LDA gives wurtzite ZnO with 25% Ca on the cation sublattice ((0001) layer biaxially strained by -1%, one quasi-random Zn36Ca12O48 structure, one polar domain) (remark: not checked against measurements) an elastic constant C11 of 180 GPa, an elastic constant C12 of 121 GPa, an elastic constant C13 of 111 GPa, an elastic constant C33 of 159 GPa and an elastic constant C44 of 31 GPa. PBEsol predicts that polar orthorhombic HfO2 (space group 29) with cation-site Er at 6.25% and compensating O vacancies on 1.56% of the O sublattice (Hf30Er2O63 SQS (one configuration), (111) film, in-plane strain 0% biaxial, single domain, long axis labelled 1, polarization axis labelled 3 with its sense taken from the fluorite parent) (remark: not checked against measurements) has an elastic constant C11 of 373 GPa, an elastic constant C22 of 382 GPa, an elastic constant C33 of 379 GPa, an elastic constant C23 of 128 GPa, an elastic constant C13 of 118 GPa and an elastic constant C12 of 149 GPa. HSE06 gives (Ca, Hf)-codoped w-AlN with Ca on 12.5% and Hf on 12.5% of cation sites (0 GPa, Al36Ca6Hf6N48 quasirandom supercell, single configuration, one polar domain) (remark: not checked against measurements) an elastic constant C11 of 301 GPa, an elastic constant C12 of 138 GPa, an elastic constant C13 of 117 GPa, an elastic constant C33 of 239 GPa and an elastic constant C44 of 95 GPa. LDA gives polar orthorhombic Hf0.5Zr0.5O2 (space group 29) with cation-site Be at 3.12% and compensating O vacancies on 1.56% of the O sublattice (Zr16Hf15BeO63 SQS (one configuration), (001) film, in-plane strain 0% biaxial, single domain, long axis labelled 1, polarization axis labelled 3 with its sense taken from the fluorite parent) (remark: not checked against measurements) an elastic constant C11 of 385 GPa, an elastic constant C22 of 385 GPa, an elastic constant C33 of 371 GPa, an elastic constant C23 of 128 GPa, an elastic constant C13 of 122 GPa and an elastic constant C12 of 156 GPa. r2SCAN predicts that polar orthorhombic (Pca2_1) Hf0.5Zr0.5O2, La on 12.5% of cation sites, Ge on 6.25% of cation sites, compensating O vacancies on 3.12% of O sites (fully relaxed, one Hf13Zr13La4Ge2O62 special quasirandom structure (SQS), single-domain, x_1 along the long axis and x_3 along P, with P referenced to fluorite) (remark: not checked against measurements) has an elastic constant C11 of 280 GPa, an elastic constant C22 of 337 GPa, an elastic constant C33 of 327 GPa, an elastic constant C23 of 121 GPa, an elastic constant C13 of 91 GPa and an elastic constant C12 of 121 GPa. HSE06 predicts that polar orthorhombic (Pca21) ZrO2 with La on 3.12% of the cation sites and Cl on 1.56% of the anion sites (fully relaxed, one Zr31LaO63Cl special quasirandom structure (SQS), single-domain, x_1 along the long axis and x_3 along P, with P referenced to fluorite) (remark: not checked against measurements) has an elastic constant C11 of 319 GPa, an elastic constant C22 of 376 GPa, an elastic constant C33 of 374 GPa, an elastic constant C23 of 123 GPa, an elastic constant C13 of 87 GPa and an elastic constant C12 of 123 GPa. r2SCAN gives polar orthorhombic HfO2 (space group 29) with cation-site La at 6.25% and compensating O vacancies on 1.56% of the O sublattice (fully relaxed, one Hf30La2O63 special quasirandom structure (SQS), single-domain, x_1 along the long axis and x_3 along P, with P referenced to fluorite) (remark: not checked against measurements) an elastic constant C11 of 343 GPa, an elastic constant C22 of 374 GPa, an elastic constant C33 of 379 GPa, an elastic constant C23 of 126 GPa, an elastic constant C13 of 104 GPa and an elastic constant C12 of 132 GPa. r2SCAN+rVV10 predicts that (Ca, Ta)-codoped w-GaN with Ca on 8.33% and Ta on 4.17% of cation sites (0 GPa, Ga42Ca4Ta2N48 quasirandom supercell, single configuration, one polar domain) (remark: not checked against measurements) has an elastic constant C11 of 308 GPa, an elastic constant C12 of 130 GPa, an elastic constant C13 of 110 GPa, an elastic constant C33 of 313 GPa and an elastic constant C44 of 82 GPa.